monoclinic CdInLiSe3 (Cm, No. 8), Se-site Cl (next to 1 Cd, 2 In and 1 Li), on 1 of 18 sublattice sites / hybrid DFT (HSE06) / calculated largest energy gap near the Fermi level 1.837 eV / calculated electronic gap between occupied and empty levels 0.000 eV